1. cubic diindium monoxide in Pn-3m: r2SCAN average DOS within approximately ±0.2 eV of the Fermi level 0.441 states/eV per atom
2. Sr2ZrMnO6 in P4/mmm: PBE (remark: not the ground state) net spin moment 0.3 Bohr magnetons per atom
3. Pt4SiGe3 in Pm, +1% biaxial strain in the (100) plane: PET-OMAD-S (machine-learned potential) strain energy E_s 1.470 meV/atom, mean in-plane stress σ_∥ (positive = tensile) 1.431 GPa
4. Ru2N in I41/amd: rev-vdW-DF2 calculated energy band gap 0.0 eV
5. ZrTiH2 in Pmmm, -2% biaxial strain in the (010) plane: LAK average DOS within approximately ±0.2 eV of the Fermi level 0.456 states/eV per atom, mean Fermi velocity ⟨v_F⟩ 3.329 10⁵ m/s
6. MgNi2O3 in P-3m1, -1% biaxial strain in the (0001) plane: rigid-ion Morse (force field) cell volume per atom 9 A^3/atom
7. rhombohedral Zn7CdTe8 in R3m, (0001) biaxial strain, ε = -1%: PBE cell volume per atom 30 A^3/atom
8. rhombohedral Ga2In2P3As in R3m, (0001) biaxial strain, ε = -3%: RPBE strain energy E_s 18.94 meV/atom, mean in-plane stress σ_∥ (positive = tensile) -4.189 GPa
9. trigonal Au3CsPCl in P3m1: PBE electron effective mass m* 0.16 m0
10. rhombohedral GeSb2Se4 in R-3m: rev-vdW-DF2 average DOS within approximately ±0.2 eV of the Fermi level 0.261 states/eV per atom, relative energy E_rel (reference: I-4m2 structure) 97.76 meV/atom
11. tetragonal ReK2F4Cl2 in P4/mmm, under 4.5 GPa: PBE (remark: doubtful) average DOS within approximately ±0.2 eV of the Fermi level 0.415 states/eV per atom
12. cubic potassium metaniobate in Pm-3m, +2.25% (001) biaxial strain, out-of-plane dimension fixed: PBEsol strain energy E_s 18.30 meV/atom, mean in-plane stress σ_∥ (positive = tensile) 9.692 GPa